Calculated properties

At the r2SCAN with semicore states level, an In atom (bonded to 6 O at 2.09 to 2.46 Å) in amorphous form of In$_2$O$_3$ (defect-free, quenched sample 7) (remark: such values missed their lab check, which had only other elements; a learned potential made the glass) shows a nuclear quadrupole interaction constant C_Q(¹¹⁵In) of -116 MHz.
According to LAK on r2SCAN geometries, an In atom (bonded to 6 O at 2.02 to 2.50 Å) in indium gallium oxide (amorphous, 1 In per 2 Ga) (defect-free, quenched sample 7) (remark: such values missed their lab check, which had only other elements; a learned potential made the glass) has a nuclear quadrupole interaction constant C_Q(¹¹⁵In) of 284 MHz.